| Formula | Symmetry | Case | Method | Remark | Result |
|---|---|---|---|---|---|
| alpha-quartz GeO₂ | - | point defect N_{O}, charge +1, spin 1, about C1 symmetry, nucleus: O with 2 Ge at 1.75 Å, 3.05 Å from the atom with the most spin | hybrid DFT (HSE06) | a lower, rearranged state exists | isotropic part of the ¹⁷O hyperfine tensor -3.91 MHz; oxygen-17 anisotropic hyperfine constant b, defined by A∥ = a + 2b -1.30 MHz; e²qQ/h for ¹⁷O -7.34 MHz; EFG asymmetry parameter η 0.72; Voronoi atomic spin population ρ 0.014 electrons; Ns↑ − Ns↓ in the atom's PAW sphere 0.001 electrons |
| monoclinic ZrO₂ | P2₁/c | V_{O}-V_{Zr} pair, charge -1, spin 1/2, on the O site with 3 Zr at a mean 2.09 Å, about C1 symmetry, nucleus: O with 2 Zr at 1.93 to 2.00 Å, 2.82 Å from the atom with the most spin | r2SCAN on HSE06 geometries | this charge is never the stable one; in a test radical the isotropic part was over 25% off the all-electron value | isotropic part of the ¹⁷O hyperfine tensor -11.7 MHz; oxygen-17 anisotropic hyperfine constant b, defined by A∥ = a + 2b -6.65 MHz |
| Si₂N₂O | Cmc2₁ | O_{N}-V_{N} pair, charge -1, spin 1/2, about C1 symmetry, nucleus: O with 2 Si at 1.63 to 1.65 Å, part of the defect, 2.59 Å from the atom with the most spin | PBEsol on HSE06 geometries | - | isotropic part of the ¹⁷O hyperfine tensor -28.0 MHz; oxygen-17 anisotropic hyperfine constant b, defined by A∥ = a + 2b -1.69 MHz; e²qQ/h for ¹⁷O -4.80 MHz; Voronoi atomic spin population ρ 0.025 electrons |
| α-quartz SiO₂ | - | F_{O}-P_{Si} pair, charge -1, spin 1/2, about C1 symmetry, nucleus: O with 1 Si at 1.60 Å and 1 P at 1.74 Å, 1.74 Å from the atom with the most spin | DD-PBE0 on HSE06 geometries | this charge is never the stable one | isotropic part of the ¹⁷O hyperfine tensor -141 MHz; oxygen-17 anisotropic hyperfine constant b, defined by A∥ = a + 2b -18.7 MHz; e²qQ/h for ¹⁷O -6.23 MHz; Voronoi atomic spin population ρ 0.122 electrons |
| indium gallium zinc oxide InGaZnO₄ | P2/m | point defect Zn_{In}, Ga and Zn ordered in rows, charge +1, spin 1, on the In site with 6 O at a mean 2.19 Å, about Cs symmetry, nucleus: O with 2 Zn at 2.06 to 2.09 Å and 2 In at 2.19 to 2.24 Å, with the most spin, mean of 2 alike | PBEsol on HSE06 geometries | - | isotropic part of the ¹⁷O hyperfine tensor -7.29 MHz; oxygen-17 anisotropic hyperfine constant b, defined by A∥ = a + 2b -17.8 MHz; e²qQ/h for ¹⁷O -3.88 MHz; Voronoi atomic spin population ρ 0.261 electrons |
| zinc oxide ZnO | - | point defect P_{O}, charge 0, spin 1/2, about C1 symmetry, nucleus: O with 4 Zn at 1.96 to 1.99 Å, 3.29 Å from the atom with the most spin | r2SCAN on HSE06 geometries | in a test radical the isotropic part was over 25% off the all-electron value | isotropic part of the ¹⁷O hyperfine tensor -12.7 MHz; oxygen-17 anisotropic hyperfine constant b, defined by A∥ = a + 2b -5.83 MHz |
| anatase TiO2 | I41/amd | Cu on Ti's site, charge +1, spin 2, about Cs symmetry, nucleus: O with 1 Cu at 2.04 Å and 2 Ti at 2.08 to 2.15 Å, 2.04 Å from the atom with the most spin | r2SCAN on HSE06 geometries | a lower, rearranged state exists; in a test radical the isotropic part was over 25% off the all-electron value | isotropic part of the ¹⁷O hyperfine tensor -34.0 MHz; oxygen-17 anisotropic hyperfine constant b, defined by A∥ = a + 2b -27.5 MHz |
| beta-Si3N4 | P63/m | O on N's site next to P on Si's site, charge +1, spin 1/2, on the N site with 3 Si at a mean 1.73 Å, about Cs symmetry, nucleus: O with 2 Si at 1.65 Å, part of the defect, 3.04 Å from the atom with the most spin | PBEsol on HSE06 geometries | this charge is never the stable one | isotropic part of the ¹⁷O hyperfine tensor 0.36 MHz; oxygen-17 anisotropic hyperfine constant b, defined by A∥ = a + 2b -0.14 MHz; e²qQ/h for ¹⁷O -5.20 MHz; Voronoi atomic spin population ρ 0.000 electrons |
| monoclinic HfO₂ | P2₁/c | point defect Oᵢ, charge -1, spin 1/2, about C1 symmetry, nucleus: O with 3 Hf at 2.05 to 2.10 Å, 4.44 Å from the atom with the most spin | DD-PBE0 on HSE06 geometries | this charge is never the stable one | isotropic part of the ¹⁷O hyperfine tensor -4.88 MHz; oxygen-17 anisotropic hyperfine constant b, defined by A∥ = a + 2b -3.02 MHz; e²qQ/h for ¹⁷O -0.83 MHz; Voronoi atomic spin population ρ 0.017 electrons |
| α-Al₂O₃ | - | point defect La_{Al}, charge +1, spin 1/2, about C1 symmetry, nucleus: O with 4 Al at 1.84 to 1.99 Å, 2.75 Å from the atom with the most spin | hybrid DFT (HSE06) | - | isotropic part of the ¹⁷O hyperfine tensor -3.93 MHz; oxygen-17 anisotropic hyperfine constant b, defined by A∥ = a + 2b -4.52 MHz; e²qQ/h for ¹⁷O 2.25 MHz; EFG asymmetry parameter η 0.59; Voronoi atomic spin population ρ 0.024 electrons; Ns↑ − Ns↓ in the atom's PAW sphere 0.001 electrons |
| β-Ga2O3 | C2/m | Co on Ga's site, charge +1, spin 1/2, on the Ga site with 6 O at a mean 2.00 Å, about Cs symmetry, nucleus: O with 1 Co at 1.90 Å and 3 Ga at 1.90 to 2.13 Å, 1.9 Å from the atom with the most spin | r2SCAN on HSE06 geometries | in a test radical the isotropic part was over 25% off the all-electron value | isotropic part of the ¹⁷O hyperfine tensor 0.72 MHz; oxygen-17 anisotropic hyperfine constant b, defined by A∥ = a + 2b 4.30 MHz |
| HfSiO4 | I41/amd | vacancy of Si, charge +1, spin 3/2, about Cs symmetry, nucleus: O with 1 O at 1.31 Å and 2 Hf at 2.21 to 2.84 Å, 6.54 Å from the atom with the most spin | r2SCAN on HSE06 geometries | this charge is never the stable one; a lower, rearranged state exists; the state is in doubt; the ground state is unsure; in a test radical the isotropic part was over 25% off the all-electron value | isotropic part of the ¹⁷O hyperfine tensor -22.3 MHz; oxygen-17 anisotropic hyperfine constant b, defined by A∥ = a + 2b -30.0 MHz |
| ordered Hf₀.₅Zr₀.₅O₂ | Pc | point defect Mg_{Hf}, polar orthorhombic phase, Hf and Zr in alternate (001) planes, charge -1, spin 1/2, about C1 symmetry, nucleus: O with 1 Hf at 2.06 Å and 2 Zr at 2.06 to 2.16 Å, 2.83 Å from the atom with the most spin | r2SCAN on HSE06 geometries | in a test radical the isotropic part was over 25% off the all-electron value | isotropic part of the ¹⁷O hyperfine tensor -4.08 MHz; oxygen-17 anisotropic hyperfine constant b, defined by A∥ = a + 2b -3.52 MHz |
| gallium arsenide GaAs | - | O_{As}-V_{Ga} pair, charge -1, spin 1/2, about Cs symmetry, nucleus: O with 3 Ga at 2.00 Å, part of the defect, 4.35 Å from the atom with the most spin | DD-PBE0 on HSE06 geometries | - | isotropic part of the ¹⁷O hyperfine tensor -0.04 MHz; oxygen-17 anisotropic hyperfine constant b, defined by A∥ = a + 2b -0.32 MHz; e²qQ/h for ¹⁷O 7.44 MHz; Voronoi atomic spin population ρ 0.002 electrons |
| C | Fd3̄m | point defect O_{C}, charge -1, spin 1/2, about Cs symmetry, nucleus: O with 2 C at 1.39 Å, part of the defect, 2.03 Å from the atom with the most spin | r2SCAN on HSE06 geometries | in a test radical the isotropic part was over 25% off the all-electron value | isotropic part of the ¹⁷O hyperfine tensor -49.7 MHz; oxygen-17 anisotropic hyperfine constant b, defined by A∥ = a + 2b -13.3 MHz |
| tetragonal rutile SnO₂ | - | F_{O}-V_{Sn} pair, charge -2, spin 1/2, about C1 symmetry, nucleus: O with 2 Sn at 2.07 to 2.10 Å, with the most spin | hybrid DFT (HSE06) | - | isotropic part of the ¹⁷O hyperfine tensor -51.1 MHz; oxygen-17 anisotropic hyperfine constant b, defined by A∥ = a + 2b -134 MHz; e²qQ/h for ¹⁷O -14.2 MHz; EFG asymmetry parameter η 0.69; Voronoi atomic spin population ρ 0.915 electrons; Ns↑ − Ns↓ in the atom's PAW sphere 0.013 electrons |